At the rVV10 level, tantalum tungsten vanadium sulfide (TaWV2S8) (#187) shows a lattice parameter a of 3.255 Å and a c lattice constant of 24.43 Å.
At the r²SCAN level, the point defect Ga_P in wurtzite-derived Mg2PN3 (substituted fraction x = 1/6) shows a lattice parameter a of 9.802 Å, a length of lattice vector b of 5.695 Å, a c lattice constant of 4.765 Å, an average of the 4 shortest interatomic distances from the doping site of 1.891 Å and a ΔV_atom/V_atom of 2.790 %.